Computed values

formula; space group; system; method; remark; CBM depth below vacuum [eV]
(100) InGaNSb surface; Pmn2₁; film 9.6 angstroms in thickness; r2SCAN; -; 4.28
(100) AgAlS₂ surface; Pna2₁; film 9.9 angstroms in thickness; r2SCAN; -; 3.93
(112̄0) YAuSi surface; P6₃mc; film 4.3 angstroms in thickness; HISS+SOC; -; 3.65
Cu2InAlTe4; I-42m; (100) surface, 12.2 Å film; optPBE-vdW; -; 3.97
(010) RbVCl₆ surface; C2/m; film 10.3 angstroms in thickness; PBEsol; -; 6.30
Rb3OI; P63/mmc; (11-20) surface, 7.7 Å film; HSEsol+SOC; -; 0.93
(010) ScBiSe₃ surface; P2₁/m; film 5.9 angstroms in thickness; PBEsol; -; 4.20
(010) CuZnGaSe₃ surface; Cm; film 5.9 angstroms in thickness; PBEsol; -; 4.33
(100) RbBi₂Br₇ surface; P1̄; film 14.7 angstroms in thickness; r2SCAN; -; 4.07
(112̄0) CaZnSbH surface; R3m; film 6.4 angstroms in thickness; HSE06; -; 3.11
ilmenite-type ZnGeO3; R-3; (10-11) surface, 16.5 Å film; HSEsol; -; 4.64
SrTeO4; P2/c; (010) surface, 18.1 Å film; TASK; -; 2.21
(001) In₂BiTe surface; Cmcm; film 12.3 angstroms in thickness; HSEsol+SOC; doubtful: this k-mesh is coarse for a metal; 4.05
(112̄0) MgZn₂SSe₂ surface; P3m1; film 6.0 angstroms in thickness; AM05; -; 3.05
MoSeTe; -; Bi substituting for Te (BiTe) in a sheet, 1 out of 12; HSE06; -; 4.69
La₂GeI₂; -; free-standing 2D crystal; PBEsol; -; 4.51
AuInTe2; I-42m; (001) surface, 13.8 Å film; HSEsol; -; 4.09
(001) K₂MgGeSe₄ surface; I4̄2m; film 10.0 angstroms in thickness; WC; -; 4.42
(101̄0) InAl₂P₂As surface; P6₃mc; film 6.9 angstroms in thickness; r2SCAN; -; 3.84
(311) CaF₂ surface; Fm3̄m; film 21.2 angstroms in thickness; r2SCAN+D4; -; 1.06
(010) YWN₃ surface; C2/m; film 5.3 angstroms in thickness; HSE06; -; 4.23
(112̄0) InBP₂ surface; P3m1; film 3.6 angstroms in thickness; r2SCAN; -; 4.20
Sc₂Bi₂Sb₂Te₉; Cm; free-standing 2D crystal, 1L nanosheet; vdW-DF-cx; -; 4.20
(110) In₂SnSe surface; I4̄2d; film 9.0 angstroms in thickness; HSE06; -; 3.70
(101̄1) ZrBr₂ surface; R3̄; film 14.5 angstroms in thickness; vdW-DF-cx; -; 4.15
Mg3BN3; P4/mmm; (110) surface, 6.5 Å film; mTASK; -; 0.85
(100) Al₄PAs₂Sb surface; I4̄2m; film 11.5 angstroms in thickness; PBEsol; -; 4.74
PdP₂S₆; C2; free-standing 2D crystal, 3 layers thick; rVV10; -; 5.71
LuScS₂Br₂; -; neutral Lu vacancy defect (VLu) in a sheet, 36-atom supercell; HISS; doubtful; 7.44
(110) Ca₃SiO₄Br₂ surface; P1̄; film 8.8 angstroms in thickness; r2SCAN; -; 1.96
(110) RbSnCl₂I surface; P1̄; film 4.6 angstroms in thickness; r2SCAN; -; 2.21
(010) Sc₂Te₃ surface; C2/m; film 12.2 angstroms in thickness; r2SCAN; -; 4.26